{"compound": "calcite CCaO₃", "system": "biaxial ε_∥ = +1.6%, (0001) plane", "method": "PET-OMAD-S (machine-learned potential)", "directionally averaged lattice thermal conductivity κ_L at 300 K [W/(m·K)]": 3.326, "phonon thermal conductivity κ_ph in the plane normal to c at 300 K [W/(m·K)]": 3.278, "c-axis κ_lat at 300 K [W/(m·K)]": 3.422, "direction-averaged lattice contribution to the thermal conductivity at 300 K with every element isotopically pure [W/(m·K)]": 3.341, "measured": "unstrained CCaO3 (calcite, R-3c): thermal conductivity 3.6 W/(m K), thermal conductivity 3.473 W/(m K) (in the basal plane, 273 K), thermal conductivity 5.4 W/(m K) (single crystal, along c, 273 K)"}
{"compound": "zinc-blende AlP", "space_group": "F4̄3m, no. 216", "method": "PET-MAD-S 1.6 (machine-learned potential)", "directionally averaged lattice thermal conductivity κ_L at 300 K [W/(m·K)]": 116.0, "direction-averaged lattice contribution to the thermal conductivity at 300 K with every element isotopically pure [W/(m·K)]": 116.0, "measured": "thermal conductivity 92 W/(m K) (cubic)"}